First-principles data

Q: What does r²SCAN+U give for Gd3UO4Cl4 (space group No. 25)?
A: The net magnetic moment μ is 0.00 μB/atom.

Q: What does r²SCAN+U give for KFe(SO4)2 (space group C2/m)?
A: The net magnetic moment μ is 0.00 μB/atom.

Task: estimate the r²SCAN result for Sc7Fe2Te2 (space group Imm2).
Answer: net magnetic moment μ 0.11 μB/atom

Q: What does r²SCAN give for Ca6Zn2In (space group No. 71)?
A: The net magnetic moment μ is 0.01 μB/atom.

Q: What does r²SCAN give for Sc2HfGa2 (space group No. 127)?
A: The net magnetic moment μ is 0.29 μB/atom.

Q: What does r²SCAN+U give for SrPuO4 (space group No. 12)?
A: The net magnetic moment μ is 0.33 μB/atom.

Q: What does r²SCAN+U+rVV10 give for Cs4Bi2CuCl12 (space group No. 12)?
A: The net magnetic moment μ is 0.00 μB/atom.

Task: estimate the r²SCAN result for Ti6Nb3Pd (space group No. 11).
Answer: net magnetic moment μ 0.00 μB/atom

Q: What does r²SCAN give for D019 Co3Pt (space group No. 194)?
A: The net magnetic moment μ is 1.51 μB/atom.

Task: estimate the r²SCAN result for Na2Mn2TiSe6 (space group No. 12).
Answer: net magnetic moment μ 0.00 μB/atom

Q: What does r²SCAN give for Ba6MgSi2 (space group No. 71)?
A: The net magnetic moment μ is 0.00 μB/atom.

Task: estimate the r²SCAN result for Ra2CuPoO6 (space group No. 139).
Answer: net magnetic moment μ 0.00 μB/atom

Q: What does r²SCAN+rVV10 give for RbCu2ZrCl8 (space group No. 2)?
A: The net magnetic moment μ is 0.00 μB/atom.

Q: What does r²SCAN give for WNi4Pt (space group F-43m)?
A: The net magnetic moment μ is 0.19 μB/atom.

Q: What does r²SCAN+rVV10 give for HgNpSnBr6 (space group No. 149)?
A: The net magnetic moment μ is 0.33 μB/atom.

Q: What does r²SCAN+U+rVV10 give for NaPbMnBr5 (space group No. 15)?
A: The net magnetic moment μ is 0.00 μB/atom.

Q: What does r²SCAN give for Ni2IrGa (space group No. 123)?
A: The net magnetic moment μ is 0.26 μB/atom.

Task: estimate the r²SCAN+U+rVV10 result for Tl3CoBr5 (space group No. 140).
Answer: net magnetic moment μ 0.00 μB/atom

Task: estimate the r²SCAN+U result for AlMoO(PO4)2 (space group No. 130).
Answer: net magnetic moment μ 0.00 μB/atom

Q: What does r²SCAN give for Y12Pd6Al (space group No. 204)?
A: The net magnetic moment μ is 0.00 μB/atom.

Task: estimate the r²SCAN+rVV10 result for AuSe4S2Br2 (space group No. 2).
Answer: net magnetic moment μ 0.00 μB/atom

Task: estimate the r²SCAN+rVV10 result for Cu(OH)F (space group No. 14).
Answer: net magnetic moment μ 0.00 μB/atom

Q: What does r²SCAN+U+rVV10 give for Ag2MnAuBr6 (space group No. 146)?
A: The net magnetic moment μ is 0.42 μB/atom.

Q: What does r²SCAN+U+rVV10 give for CuMn3Cl8 (space group No. 12)?
A: The net magnetic moment μ is 0.00 μB/atom.